DFT results

formula & space group & case & method & remark & result \\
\hline
ordered In$_{0.5}$Al$_{0.5}$BN$_{2}$ & Pm, no. 6 & uniaxially strained by -2.25% along [001] & PBEsol & - & strain energy 5.876 meV/atom; uniaxial stress (tension positive) -9.106 GPa \\
PtNiCuAl3 & P3m1 & -1.2% uniaxial strain along [1-100] & HSE06 & doubtful & strain energy 1.033 meV/atom \\
velikite (Cu$_{2}$HgSnS$_{4}$) & - & uniaxially strained by -2.4% along [100] & optPBE-vdW & - & strain energy 1.426 meV/atom; uniaxial stress (tension positive) -0.803 GPa \\
Ca2N2F & C2/c & +2% biaxial strain in the (001) plane & PET-OMat-S (machine-learned potential) & - & strain energy 4.045 meV/atom; average in-plane normal stress (+ tensile, − compressive) 2.061 GPa \\
strontium hexafluorogermanate & Fm-3m, no. 225 & (111) plane strained biaxially by +2.4%, remaining dimensions unchanged & r2SCAN & - & strain energy 7.183 meV/atom; average in-plane normal stress (+ tensile, − compressive) 2.434 GPa \\
CoPtF6 & R-3 & +1.6% biaxial strain in the (10-10) plane & SevenNet-l3i5 (machine-learned potential) & - & strain energy 1.354 meV/atom; average in-plane normal stress (+ tensile, − compressive) 1.011 GPa \\
AlB2P2As & I-4m2 & +2% biaxial strain in the (001) plane & AM05 & - & strain energy 8.575 meV/atom; average in-plane normal stress (+ tensile, − compressive) 4.449 GPa \\
HfTe & I4$_{1}$md, no. 109 & +6.75% shear deformation between [110] and [001] & LDA+SOC & - & strain energy 18.16 meV/atom; τ$_{shear}$ 3.914 GPa \\
lanthanum tantalate & I4$_{1}$/a, no. 88 & (001) plane strained biaxially by +3.6%, remaining dimensions unchanged & PET-OMat-S (machine-learned potential) & - & strain energy 30.10 meV/atom; average in-plane normal stress (+ tensile, − compressive) 8.286 GPa \\
gray antimony (Sb) & - & (11-20) plane strained biaxially by +1%, remaining dimensions unchanged & r2SCAN & - & strain energy 1.564 meV/atom; average in-plane normal stress (+ tensile, − compressive) 0.774 GPa \\
ZnMoN$_{2}$ & P6$_{3}$/mmc, no. 194 & (0001) biaxial strain, ε = +0.5% & PBEsol & - & strain energy 0.724 meV/atom; average in-plane normal stress (+ tensile, − compressive) 3.218 GPa \\
wurtzite indium antimonide & P6$_{3}$mc, no. 186 & uniaxially strained by +1.5% along [0001] & r2SCAN+D4+SOC & - & strain energy 1.947 meV/atom; uniaxial stress (tension positive) 1.192 GPa \\
half-Heusler ZrIrSb & - & (001) plane strained biaxially by -3.6%, remaining dimensions unchanged & LDA & - & strain energy 72.01 meV/atom; average in-plane normal stress (+ tensile, − compressive) -16.98 GPa \\
Ni$_{3}$In$_{2}$Se$_{2}$ shandite & - & (11-20) biaxial strain, ε = -0.75% & PET-OMAD-S (machine-learned potential) & - & strain energy 0.776 meV/atom; average in-plane normal stress (+ tensile, − compressive) -1.036 GPa \\
MgAg$_{2}$Al$_{2}$ & C2/m, no. 12 & (001) plane strained biaxially by +3.6%, remaining dimensions unchanged & PBEsol & doubtful & strain energy 28.16 meV/atom \\
In2Ga3P3As2 & R3m & +0.5% biaxial strain in the (11-20) plane & MACE-MPA-0+D3(BJ) (machine-learned potential) & - & strain energy 0.494 meV/atom; average in-plane normal stress (+ tensile, − compressive) 0.665 GPa \\